Simulation summary

| Formula | Space group | Case | Theory | Result |
|---|---|---|---|---|
| ZrGeO4 | Cmmm | +1.5% biaxial strain in the (001) plane | WC | E_strain 5.471 meV atom⁻¹; mean in-plane normal stress in the tension-positive convention 5.375 GPa |
| RbBe2F5 | C2, no. 5 | [010]–[100] shear strain: +4.5% | r2SCAN | E_strain 1.801 meV atom⁻¹; shear component of the stress tensor 0.915 GPa |
| BaZrO3 | I4/mcm, no. 140 | (001) in-plane biaxial strain of +3%, no out-of-plane cell relaxation | PET-OMat-S+D3(BJ) (machine-learned potential) | E_strain 28.31 meV atom⁻¹; mean in-plane normal stress in the tension-positive convention 9.444 GPa |
| ScCoFeGe2 | I-4m2, no. 119 | (001) in-plane biaxial strain of -2.25%, no out-of-plane cell relaxation | MACE-MPA-0 (machine-learned potential) | E_strain 12.55 meV atom⁻¹; mean in-plane normal stress in the tension-positive convention -6.501 GPa |
| InP | - | [110]–[001] shear strain: +3.6% | LDA | E_strain 4.552 meV atom⁻¹; shear component of the stress tensor 1.625 GPa |
| cubic double perovskite Sr2AlNbO6 | - | (111) in-plane biaxial strain of +3%, no out-of-plane cell relaxation | PBEsol | E_strain 26.03 meV atom⁻¹; mean in-plane normal stress in the tension-positive convention 11.47 GPa |
| MgGa2HfO6 | R3, no. 146 | -2.4% [11-20] uniaxial strain | PBEsol | E_strain 4.077 meV atom⁻¹; stress along the uniaxial loading direction (positive for tension) -5.037 GPa |
| half-Heusler TiCoSb | F-43m, no. 216 | (001) in-plane biaxial strain of +0.8% | LDA | E_strain 1.712 meV atom⁻¹; mean in-plane normal stress in the tension-positive convention 2.625 GPa |
| MgCd2S3 | P-3m1, no. 164 | (0001) in-plane biaxial strain of -1% | LDA | E_strain 1.782 meV atom⁻¹; mean in-plane normal stress in the tension-positive convention -1.524 GPa |
| MgTa2O6 | P42/mnm | -1.5% biaxial strain in the (001) plane | r2SCAN | E_strain 5.855 meV atom⁻¹; mean in-plane normal stress in the tension-positive convention -5.574 GPa |
| Zn2Ga2O5 | R3m | -1.5% biaxial strain in the (10-10) plane | MACE-MPA-0 (machine-learned potential) | E_strain 3.172 meV atom⁻¹; mean in-plane normal stress in the tension-positive convention -2.982 GPa |
| Mg6TiO8 | Fm-3m, no. 225 | +1.5% [001] uniaxial strain | SevenNet-0 (machine-learned potential) | E_strain 0.993 meV atom⁻¹; stress along the uniaxial loading direction (positive for tension) 2.004 GPa |